Computed values

formula & space group & system & theory & ⁷⁵As nuclear quadrupole coupling constant [MHz] & N↑ − N↓ in the atom's Voronoi cell [electrons] \\
\hline
zinc-blende GaAs & F-43m & Ga on As's site next to interstitial H, charge 0, spin 1/2, about Cs symmetry, nucleus: As with 4 Ga at 2.43 to 2.46 Å, 3.87 Å from the atom with the most spin & r²SCAN on HSE06 geometries & 16.0 & 0.060 \\